Simulation summary

compound	space group	system	method	remark	result
Ru	P63/mmc	in compression along [2-1-10], other stresses relaxed	r²SCAN	-	energy increase ΔE over the unstrained state at 0.8% compressive strain 1.5 meV per atom; energy increase ΔE over the unstrained state at 2% compressive strain 9.4 meV per atom; energy increase ΔE over the unstrained state at 4% compressive strain 39.9 meV per atom; energy increase ΔE over the unstrained state at 6% compressive strain 95.7 meV per atom; energy increase ΔE over the unstrained state at 8% compressive strain 181.0 meV per atom; energy increase ΔE over the unstrained state at 10% compressive strain 300.0 meV per atom
Si	Fd-3m	ordered alloy with Mg on 1 of 16 Si sites, neutral Si15Mg cell of symmetry F-43m, in tension along [111], other stresses relaxed	r²SCAN	-	strain energy at 1% tensile strain 0.7 meV per atom; strain energy at 2.5% tensile strain 4.2 meV per atom; strain energy at 5% tensile strain 15.7 meV per atom; strain energy at 7.5% tensile strain 36.0 meV per atom; strain energy at 10% tensile strain 65.8 meV per atom; strain energy at 12.5% tensile strain 104.0 meV per atom
TaN (tantalum nitride)	No. 225	sheared along [110] on (001), cell otherwise free to relax	r²SCAN	in r2SCAN the structure is unstable, or nearly so, even before it's strained	elastic strain energy per atom at a shear strain of 35% 225.6 meV per atom; elastic strain energy per atom at a shear strain of 38.5% 285.4 meV per atom; elastic strain energy per atom at a shear strain of 40.2% 317.4 meV per atom; elastic strain energy per atom at a shear strain of 42% 349.9 meV per atom; elastic strain energy per atom at a shear strain of 42.9% 365.8 meV per atom; elastic strain energy per atom at a shear strain of 43.8% 380.9 meV per atom
Al (aluminum)	No. 225	uniaxial strain ⊥ (111), zero transverse strain	r²SCAN	past the first instability in r2SCAN	strain energy at 18% tensile strain 148.4 meV per atom; strain energy at 21% tensile strain 186.0 meV per atom; strain energy at 24% tensile strain 223.8 meV per atom; strain energy at 27% tensile strain 261.1 meV per atom
InP (indium phosphide)	No. 216	sheared along [1-10] on (110), cell otherwise free to relax	r²SCAN	-	elastic strain energy per atom at a shear strain of 1.4% 0.3 meV per atom; elastic strain energy per atom at a shear strain of 3.5% 2.2 meV per atom; elastic strain energy per atom at a shear strain of 7% 8.7 meV per atom; elastic strain energy per atom at a shear strain of 10.5% 19.4 meV per atom; elastic strain energy per atom at a shear strain of 14% 34.1 meV per atom; elastic strain energy per atom at a shear strain of 17.5% 52.5 meV per atom
BaTiO3 (barium titanate)	No. 99	tetragonal perovskite structure, in tension along [001], other stresses relaxed	r²SCAN	in r2SCAN the structure is unstable, or nearly so, even before it's strained	strain energy at 1% tensile strain 0.3 meV per atom; strain energy at 2.5% tensile strain 1.9 meV per atom; strain energy at 5% tensile strain 6.3 meV per atom; strain energy at 7.5% tensile strain 12.4 meV per atom; strain energy at 8.1% tensile strain 14.0 meV per atom; strain energy at 8.8% tensile strain 15.8 meV per atom
TiAl (titanium aluminide)	No. 123	L10 structure, in tension along [001], other stresses relaxed	r²SCAN	-	strain energy at 15% tensile strain 133.1 meV per atom; strain energy at 17.5% tensile strain 177.9 meV per atom
RuAl	Pm-3m	in biaxial tension in (111), equal strains in the plane, free along its normal	r²SCAN	run without spin, though a magnetic state lies lower at the highest stress; past the first instability in r2SCAN	strain energy at 10% biaxial strain 299.9 meV per atom; strain energy at 12% biaxial strain 411.8 meV per atom; strain energy at 14% biaxial strain 533.7 meV per atom; strain energy at 16% biaxial strain 663.0 meV per atom; strain energy at 18% biaxial strain 797.3 meV per atom; strain energy at 20% biaxial strain 934.6 meV per atom
GaAs	F-43m	in shear on (111) along [-1-12], other stresses relaxed	r²SCAN	-	elastic strain energy per atom at a shear strain of 1.4% 0.6 meV per atom; elastic strain energy per atom at a shear strain of 3.5% 3.5 meV per atom; elastic strain energy per atom at a shear strain of 7% 14.6 meV per atom; elastic strain energy per atom at a shear strain of 10.5% 33.3 meV per atom; elastic strain energy per atom at a shear strain of 14% 60.3 meV per atom; elastic strain energy per atom at a shear strain of 17.5% 95.4 meV per atom
Mo (molybdenum)	No. 229	sheared along [001] on (110), cell otherwise free to relax	r²SCAN	-	elastic strain energy per atom at a shear strain of 21% 205.8 meV per atom; elastic strain energy per atom at a shear strain of 24.5% 271.3 meV per atom; elastic strain energy per atom at a shear strain of 28% 343.7 meV per atom; elastic strain energy per atom at a shear strain of 31.5% 420.5 meV per atom; elastic strain energy per atom at a shear strain of 35% 496.8 meV per atom; elastic strain energy per atom at a shear strain of 38.5% 567.5 meV per atom
BAs	F-43m	in tension along [110], other stresses relaxed	r²SCAN	-	strain energy at 30% tensile strain 606.8 meV per atom
CdTe (cadmium telluride)	No. 216	[100] tensile deformation with full transverse and shear relaxation	r²SCAN	-	strain energy at 30% tensile strain 290.5 meV per atom